DFT results

trigonal Bi2Pd4Sr3Sb2 (No. 164), indium incorporated on the bismuth sublattice (In_{Bi}), 1-in-8 replacement by PET-OMat-S (machine-learned potential) -> energy of substitution -0.29 eV
orthorhombic PdHfSi (No. 62), scandium incorporated on the hafnium sublattice (Sc_{Hf}), 1-in-8 replacement by r²SCAN+D3(BJ) -> energy of substitution -0.06 eV
tetragonal Al5GaP6 (No. 115), germanium incorporated on the aluminum sublattice (Ge_{Al}) (site 3 of 3), 1-in-20 replacement by r2SCAN -> energy of substitution 2.25 eV
β-gallium(II) selenide (No. 194), boron incorporated on the selenium sublattice (B_{Se}), 1-in-16 replacement by r²SCAN+D3(BJ)-ATM -> energy of substitution 4.35 eV
orthorhombic ordered Ge0.75Si0.25 (No. 26), aluminum incorporated on the germanium sublattice (Al_{Ge}) (site 3 of 3), 1-in-24 replacement by PET-MAD-S 1.6 (machine-learned potential) -> energy of substitution 0.24 eV
rhombohedral LaBaTe2 (No. 160), strontium incorporated on the barium sublattice (Sr_{Ba}), 1-in-7 replacement by MS-PBEl (remark: doubtful: it includes the strain energy of another functional's geometry) -> energy of substitution 0.32 eV
tetragonal barium dioxide, aluminum incorporated on the oxygen sublattice (Al_{O}), 1-in-32 replacement by SCAN+rVV10 (remark: doubtful: it includes the strain energy of another functional's geometry) -> energy of substitution 4.92 eV
tetragonal IrNb (No. 123), cadmium incorporated on the iridium sublattice (Cd_{Ir}), 1-in-16 replacement by LDA (remark: doubtful: it includes the strain energy of another functional's geometry) -> energy of substitution 1.52 eV